First-principles data

GaSeI in Pmn21 | a calculation of effective masses (r²SCAN on HSE06+D3's structure, without spin-orbit coupling) | hole effective mass in the lightest direction 0.30 m0 | effective hole mass mh* along the direction of largest mass 6.80 m0 | energy separation to the next band at the valence band maximum 0.56 eV | smallest vertical gap to the next band up among states near the conduction band edge 0.38 eV | smallest separation ΔE_min to the next band for near-edge hole states 0.44 eV
DyAu2Al2 in P4/nmm, tetragonal | r²SCAN with the coupling to phonons | r2SCAN Sommerfeld coefficient 7.01 mJ/(mol K²)
monoclinic double perovskite Sr2ScNbO6 | r²SCAN, of the electrons alone, at long wavelengths | index of refraction 2.124 | birefringence 0.008
Ba2RhO4 in I4/mmm, tetragonal, wavelength: 633, thickness: 200 | GGA-PBEsol | smallest eigenvalue of the plasma frequency tensor 0.44 eV | principal plasma energy ratio ħω_p,mid/ħω_p,max 1 | energy width ΔE of the transparent range above the lowest plasmon resonance 0.00 eV | optical reflectivity at a wavelength of 633 nm 22 % | plasmonic quality factor −ε1/ε2 at 633 nm 0.00 | CIE L* 48
CH3NH3SnCl3 in Pm, monoclinic | r²SCAN+rVV10 | V/N 15 Å3/atom
Bi2GeTeSe3 in R3m, rhombohedral | r²SCAN+rVV10 (remark: without LO-TO splitting) | highest phonon wavenumber at q = 0 (without LO–TO splitting) 180 cm-1
BaMg3S4 in Pm, monoclinic | r²SCAN | magnetic moment per atom 0.0 Bohr magnetons per atom
CaPdBN in P4/nmm, tetragonal | r²SCAN | flat-surface solar absorptance 61 % | plasmonic quality factor −ε1/ε2 at 532 nm 0.00 | optical reflectivity at a wavelength of 532 nm 30 % | visible light transmittance of a film 10 nm thick 52 % | reflectance difference between polarizations at 532 nm 14 points | principal plasma energy ratio ħω_p,mid/ħω_p,max 1
Ti2BSb in P6_3/mmc, hexagonal | r²SCAN | ρ 5.99 g/cm³ | E_coh 5.12 eV atom⁻¹ | DOS at EF 0.57 per eV per atom
Ca2SF2 in P-3m1, trigonal | HSE | computed E_gap 4.8 eV
Dy7Ir2Te2 in Imm2, orthorhombic | r²SCAN (remark: 4f levels left out) | computed E_gap 0.0 eV
AcMg2 in P6_3/mmc, hexagonal | r²SCAN | V/N 31 Å3/atom